First-principles data

When the O atom (of those within 4 Å) whose 1s level changes most at an O vacancy (charge +2) in amorphous mixed oxide of indium, gallium and zinc in the atomic proportions 2:1:2 is calculated with LAK with a full core hole on r2SCAN geometries (remark: such values missed their lab check; a learned potential made the glass; some sites include a lasting rearrangement of the glass), the spread (1 s.d.) of the shift in the centre of gravity of the O K-edge absorption among 31 sites is 0.26 eV, the first-moment (centroid) shift ΔE of the O K-edge absorption versus the same atom in the defect-free host, mean for the 3 sites coordinated to 2 In and 1 Ga is 0.03 eV, the ΔE_centroid(O K-edge), defect minus pristine at the same atom, mean of 5 sites bonded to 2 In, 1 Ga and 1 Zn is -0.25 eV, the first-moment (centroid) shift ΔE of the O K-edge absorption versus the same atom in the defect-free host, mean for the 3 sites coordinated to 2 In and 2 Zn is -0.24 eV, the first-moment (centroid) shift ΔE of the O K-edge absorption versus the same atom in the defect-free host, mean for the 3 sites coordinated to 3 In and 1 Zn is -0.16 eV and the ΔE_centroid(O K-edge), defect minus pristine at the same atom, mean of 4 sites bonded to 1 In, 1 Ga and 1 Zn is 0.12 eV.